Calculated properties

TaSi2 (P3212), Bi substituting for Si, 1 in 18 by MACE-MPA-0 (machine-learned potential) => substitution energy 3.5 eV
Mg5Zn (R32), Hg substituting for Zn, 1 in 8 by DFT (r2SCAN) => substitution energy -0.5 eV
Mg15Co (P-6m2), Zn substituting for Mg (site 5 of 5), 1 in 45 by AM05 (remark: doubtful: it includes the strain energy of another functional's geometry) => substitution energy 0.2 eV
rhombohedral Ga2RuSc4Zn (R-3m), point defect Au_Ru, 1/4 substitution by PET-OMat-S (machine-learned potential) => substitution energy -0.4 eV
monoclinic Ba2O3Zn (C2/c), point defect C_O (site 1 of 4), 1/12 substitution by r2SCAN+D3(BJ)-ATM => substitution energy 7.3 eV
monoclinic Ag5Zr (C2/m), point defect Au_Ag (next to 12 Ag), 1/30 substitution by PET-OMAD-S (machine-learned potential) => substitution energy -0.1 eV
chalcopyrite AGSe, point defect Re_Ga, 1/8 substitution by DFT (r2SCAN) => substitution energy 3.6 eV
hexagonal Ba4Br6O (P63mc), point defect Sr_Ba (10-fold site), 1/16 substitution by vdW-DF3-opt2 (remark: doubtful: it includes the strain energy of another functional's geometry) => substitution energy 0.3 eV
InGa4Al3Se8 (P3m1), Si substituting for Al (site 1 of 3), 1 in 12 by PET-OMat-S+D3(BJ) (machine-learned potential) => substitution energy 1.6 eV
stannite-type CZTSe, point defect Ru_Cu, 1/8 substitution by DFT (PBEsol) (remark: doubtful) => substitution energy 2.2 eV
tetragonal AgSe4Zr2 (I41/amd), point defect Sb_Ag, 1/4 substitution by PET-OMat-S (machine-learned potential) => substitution energy 1.9 eV
rhombohedral ordered Hg0.75Zn0.25S0.25Te0.75 (R3m), point defect In_Zn, 1/4 substitution by PET-OMat-S (machine-learned potential) => substitution energy 0.2 eV
hexagonal Ce3Sb5Ti (P63/mcm), point defect Bi_Sb (8-fold site), 1/20 substitution by DFT (r2SCAN) (remark: doubtful: it includes the strain energy of another functional's geometry) => substitution energy -0.8 eV
Li2O (Fm-3m), Si substituting for O, 1 in 16 by DFT (PBEsol) => substitution energy 10.4 eV
AlSiP (P3m1), Hg substituting for Al (next to 3 P and 1 Si), 1 in 18 by r2SCAN+D4 => substitution energy 2.4 eV
4H-silver, point defect Sn_Ag (site 1 of 2), 1/36 substitution by MACE-MPA-0 (machine-learned potential) => substitution energy -0.1 eV